First-principles data

Formula, Symmetry, System, Method, Result, expt.
In2Se5S, P1, uniaxial strain ∥ [001]: +1%, DD-r2SCANH, "theoretical direct gap Eg,dir 1.673 eV", -
LiNbO3-type TiMgO3, R3c, "(10-10) plane strained biaxially by +2%, remaining dimensions unchanged", HSE06 hybrid DFT, "theoretical direct gap Eg,dir 5.318 eV; strain energy 9.159 meV atom⁻¹; average of the two in-plane principal stresses (tension taken as positive) 7.447 GPa", unstrained TiMgO3 (R-3): band gap = 3.7 eV (298 K)